Calculations on Ba₃AlO₃NHF (P2₁2₁2₁, orthorhombic) with r²SCAN+rVV10 yield a V/N of 15.8 A^3/atom.
Calculations on Zn₂Ga₇As₉ (Imm2, orthorhombic) with DFT (r2SCAN) yield a shear modulus of elasticity of 31 GPa and an elastic modulus of 81 GPa.
With r²SCAN+rVV10, we obtain for BaSrCdMoO6 (R-3) a DOS effective mass of electrons m_de of 6.84 m_e, a hole DOS mass of 4.82 m_e, a minimum CB to CB+1 separation ΔE_min around the CBM of 0.02 eV, an effective electron mass m_n* in the direction of lowest mass of 3.64 m_e, a maximum directional electron effective mass of 4.24 m_e and a splitting between the spin-up and spin-down conduction band minima of 0.00 eV.
Calculations on the neutral Fe vacancy in FePd₂ (I4/mmm, tetragonal) with DFT (r2SCAN) yield a change in total supercell magnetisation on introducing a vacancy of -2.84 Bohr magnetons.
Calculations on Li₂Mg₃SnP₄ (P4̄2m, tetragonal) with DFT (r2SCAN) yield an enthalpy of formation of -0.68 eV per atom.
With r²SCAN+rVV10, we obtain for Cs₂WO₄ (Pnma, orthorhombic) a theoretical density of 5.38 g/cc and a crystal binding energy relative to isolated atoms of 5.43 eV per atom.
Calculations on the (061) surface of CuAl₃PN₅ (C222₁, orthorhombic) with DFT (r2SCAN) (remark: may be polar) yield a surface formation energy of 2.51 J/m².
Calculations on the (131) surface of Y₂AcS₄ (Cmcm, orthorhombic) with DFT (r2SCAN) yield a surface formation energy of 0.76 J/m².